Calculated properties

| formula | case | theory | remark | basal-plane static dielectric constant at fixed strain | εzz (static, z ∥ c) at constant strain |
|---|---|---|---|---|---|
| wurtzite ZnO with Cd on 8.33% of the cation sites | (0001) film at +2% biaxial strain, one quasi-random Zn44Cd4O48 cell | LDA | not checked against measurements | 10.27 | 11.10 |
| wurtzite ZnO with Be on 8.33% of the cation sites | (0001) film at +3% biaxial strain, one quasi-random Zn44Be4O48 cell | r2SCAN | not checked against measurements | 9.54 | 10.41 |